- tetragonal Ag2Ge3P6Sn2 (space group I-42m), temperature: 300, bands: hse06, carriers: holes, doping: 19: AMSET without the carriers' screening of phonons (r2SCAN's bands fitted to HSE06's, with spin-orbit coupling) hole mobility at 300 K (AMSET) 399 cm² V⁻¹ s⁻¹, hole mobility μ_h at 300 K along the second-highest-mobility axis (AMSET) 260 cm² V⁻¹ s⁻¹, fraction of hole scattering due to polar phonons in the pure crystal at 300 K 93 %, Fröhlich scattering rate for holes in the pristine material at 300 K 10.7 per ps, μ_h (p = 10¹⁹ cm⁻³, 300 K, AMSET) 204 cm² V⁻¹ s⁻¹, σ (p = 10¹⁹ cm⁻³, 300 K, AMSET) 327 S/cm
- hexagonal OPbSr3 (20-21) surface (space group P63/mmc): r2SCAN surface energy σ 0.76 J/m^2
- rhombohedral ordered ZnTe0.5Se0.5 (space group R3m): ensemble Monte Carlo (on r2SCAN's valleys corrected by HSE06) transient electron drift velocity averaged over the initial 50 nm at 100 kV/cm 3.28 10⁷ cm/s, electron drift velocity at 100 kV/cm 0.77 10⁷ cm/s
- tetragonal Al3Ge2Os2Re (space group P4/mmm): r2SCAN magnetization M 0.00 Bohr magnetons per atom